crystal; space group; case; theory; remark; result
gaseous NMe2; -; name: dimethylaminyl radical; ωB97M-V//ωB97X-D3(BJ); -; change in the anion's energy on relaxing from the neutral's geometry -0.12 eV
Heusler Ni2ZrAl; -; -; PBEsol + Boltzmann transport; "the same calculation in r2SCAN missed its lab check; the lattice has imaginary phonons at 295 K in one or more functionals; the mean free path is too short for Boltzmann transport to be reliable"; "phonon-limited resistivity at 373 K 77.4 μΩ cm; phonon-limited resistivity at 673 K 125 μΩ cm"
cleavage of the SF5–Cl bond in gas-phase SF5Cl; -; -; r²SCAN-D4//ωB97X-D3(BJ); not checked against measurements; bond dissociation energy at 0 K 2.33 eV
diamond-cubic Ge; Fd-3m; interstitial Si, with the pure elements as reservoirs; r²SCAN with HSE06 band edges; "an unsure finite-size correction; a lower state may be missing; not checked against measurements"; "formation energy with Fermi level in mid gap 4.02 eV; most stable charge with Fermi level in mid gap 0.00 e"
C2H4* ⟶ CH2CH* + H* at the Ni-terminated (100) facet of δ-phase Ni2Si (lattice constants b < a < c); -; -; r²SCAN+rVV10//rev-vdW-DF2; the same calculation in rev-vdW-DF2 missed its lab check; "activation barrier from the adsorbed reactant 0.90 eV; energy of the transition state relative to the gas-phase reactant -0.63 eV"
homogeneous gas reaction in which NiCl2 and Si2H6 swap ligands to yield NiHCl and SiH3SiH2Cl; -; -; PBE0-D3(BJ)//ωB97X-D3(BJ); not checked against measurements; reaction enthalpy at 298 K 59.9 kJ/mol
amorphous HfO2 film on amorphous InGa3Zn2O8; -; "Hf atom (bonded to 7 O at 2.03 to 2.28 Å; 0.2 Å into the amorphous HfO2 from the interface) in a stack"; PBEsol ΔSCF on HSE06 geometries; "atoms' shifts narrowly missed their lab check; one small model of the interface; the frozen core made Hf's shifts 21% too large in test molecules"; "core-level Hf 4f binding-energy shift (relative to the mean line inside the amorphous HfO2) -0.47 eV; initial-state part of the Hf 4f shift (relative to the mean line inside the amorphous HfO2) -0.49 eV; final-state (screening) part of the Hf 4f shift (relative to the mean line inside the amorphous HfO2) 0.02 eV"
a-InGaZnO (In:Ga:Zn = 1:1:4); -; "O atom (bonded to 1 Ga and 3 Zn; 2.84 Å from the defect) at interstitial H (charge -1; as a hydroxyl; nearest metals Zn at 2.2 Å, Zn at 2.7 Å, In at 2.7 Å, Zn at 2.7 Å and Zn at 2.8 Å)"; LAK on r²SCAN geometries; "such values missed their lab check; a learned potential made the glass; it may ionize in a larger cell; metals trap two of the electrons, and in HSE06 such forms are almost never as stable as charge +1"; quadrupole coupling C_Q of ¹⁷O -3.12 MHz
TiSi2; Fddd; free-standing 0.44 nm diameter [010] nanowire, with a the shortest axis and c the longest, 9 atoms per repeat, as Ti3Si6; RPBE on rescaled r²SCAN geometries; partly reconstructed from the ideal cut; density of states at the Fermi level (broadened, with the Fermi level inside its gap) 0.0011 states/(eV atom)
Langmuir–Hinshelwood reaction O* + H2O* → 2 OH* on Mo(110); -; -; harmonic transition-state theory on optB88-vdW//rev-vdW-DF2; "the same calculation in rev-vdW-DF2 missed its lab check on barriers; a lower minimum lies just before the saddle"; "log10 of the forward rate constant in s⁻¹ (200 °C, per site at unit coverages) 10.1; log10 of the forward rate constant in s⁻¹ (300 °C, per site at unit coverages) 10.3; log10 of the forward rate constant in s⁻¹ (400 °C, per site at unit coverages) 10.5"
initially bare Si0.5Ge0.5(100), with buckled dimers (p(2×2)), after adsorbing 3.3 F per nm²; -; reaction HF(g) → F(surface) + 1/2 H2(g), 1.23 nm² cell; rev-vdW-DF2//r²SCAN+rVV10; "r2SCAN+rVV10 missed its lab check on metals; one random arrangement of the alloy"; mean reaction energy (from zero up to this coverage) -1.68 eV
gas-phase reaction ZnI2 + HF → ZnFI + HI; -; -; PBE0-D3(BJ); not checked against measurements; "reaction enthalpy at 298 K 88.4 kJ/mol; reaction entropy at 298 K and 1 bar 13 J/(mol K)"
reaction Al(CH3CH(CH2)CH3)2(hfac)* → Al(CH3CH(CH2)CH3)(hfac)* + CH3CH(CH2)CH3* on Al-terminated θ-CuAl2(001); -; hfac: hexafluoroacetylacetonate; harmonic transition-state theory on r²SCAN+rVV10//rev-vdW-DF2; "the same calculation in rev-vdW-DF2 missed its lab check on barriers; further bonds break past the saddle"; "log10 of the forward rate constant in s⁻¹ (200 °C) 7.7; log10 of the forward rate constant in s⁻¹ (300 °C) 8.7; log10 of the forward rate constant in s⁻¹ (400 °C) 9.4; log10 of the backward rate constant in s⁻¹ (300 °C, per site at unit coverages) 3.8; log10 of the reaction probability per collision from the gas (300 °C) 0.0"
a-InGaZnO (In:Ga:Zn = 1:2:1); -; "Ga atom (bonded to 4 O; 2.85 Å from the defect) at interstitial H (charge -1; as H on metal; nearest metals Zn at 1.6 Å, In at 1.9 Å, Ga at 2.8 Å, In at 2.9 Å and In at 2.9 Å)"; LAK on r²SCAN geometries; "such values missed their lab check; a learned potential made the glass; usually not the lowest form at this charge"; quadrupole coupling C_Q of ⁷¹Ga 10.1 MHz
non-crystalline InGaZnO4 formed by cooling at 270 kelvin per picosecond; -; "O atom (bonded to 4 Zn; 3.45 Å from the defect) at an O vacancy holding two H (charge +2; as one H on metal and a hydroxyl; the missing O was bonded to 1 In, 1 Ga and 2 Zn; nearest metals Ga at 1.8 Å, Zn at 2.1 Å, In at 2.3 Å, Zn at 2.5 Å and Zn at 3.3 Å)"; r²SCAN; "not checked against measurements; a learned potential made the glass; without the cell's charged background, about 0.2 eV higher per unit of positive charge; with the core hole its sign may differ"; "initial-state O 1s binding-energy shift (relative to its element's mean in the defect-free film) 0.08 eV; initial-state O 1s binding-energy shift (relative to the same atom without the defect) -0.36 eV"
N_O defect in a-In-Ga-Zn-O with a cation ratio of In:Ga:Zn = 2:3:1; -; O site originally coordinated by two Ga (1.81, 1.87 Å) and one In (2.25 Å), Fermi level at the CBM, referenced to ½N2 and ½O2; HISS; "a learned potential made the glass; not checked against measurements, and a related check on crystals missed; one site in one model"; "formation energy (charge +1) 6.33 eV; formation energy (charge -1) 3.15 eV"